DFT results

| compound | case | method | remark | result |
|---|---|---|---|---|
| a Si dangling bond (backed by two Si and one O) near the interface of HfSiO4 on Si(001) | 0.6 Å into the Si from interface 2, the lower (001) face of Si against HfSiO4 | r²SCAN | one site in one model; the same calculation in HSE06 failed its lab check | trap energy E_T − E_V for the +1/0 transition, referenced to the Si valence band 0.09 eV |
| silicon dangling bond back-bonded to three oxygen atoms near the interface of SiO2 with Si(001) | 3.1 Å into the a-SiO2 from interface 1 | HSE06 | one site in one model; this method missed its lab check | trap energy E_T − E_V for the +1/0 transition, referenced to the Si valence band 0.26 eV |
| Si4O5N2 on Si(001) | Si dangling bond (backed by three Si, a centre of the Pb family) near the interface, 0.9 Å into the Si from interface 1 | HSE06 | one site in one model; this method failed its lab check | trap energy E_T − E_V for the 0/-1 transition, referenced to the Si valence band 1.08 eV; separation of the Si conduction-band bottom from the 0/-1 charge-state transition level, E_CBM − ε 0.05 eV; defect level (0/-1) above E_V of a-Si4O5N2 3.57 eV; E_c − E(0/-1), amorphous Si4O5N2 2.43 eV |
| H interstitial near the Si(001) interface with HfO2 | 0.9 Å into the Si from interface 1, the upper (001) face of Si against HfO2, bonded to 1 O at charge +1, bonded to 1 Si at charge -1 | TASK | one site in one model; its depth differs with its charge; the same calculation in HSE06 missed its lab check | trap energy E_T − E_V for the +1/-1 transition, referenced to the Si valence band 0.38 eV |
| H interstitial near the Si(001) interface with Si3N4 | d = 1.5 Å from interface 1 into a-Si3N4, bonding: 1 N (q = +1), 1 Si (q = -1) | HISS | one site in one model; the same calculation in HSE06 missed its lab check | trap energy E_T − E_V for the +1/-1 transition, referenced to the Si valence band 1.27 eV |
| Si dangling bond (backed by two Si and one O) with P in place of the Si near the interface of Al2O3 on Si(001) | in the silicon layer, 0.6 Å away from interface 2 with Al2O3, bottom (001) face | HSE06 | one site in one model; this method missed its lab check | trap energy E_T − E_V for the 0/-1 transition, referenced to the Si valence band 0.06 eV; trap energy E_T − E_V for the -1/-2 transition, referenced to the Si valence band 0.90 eV |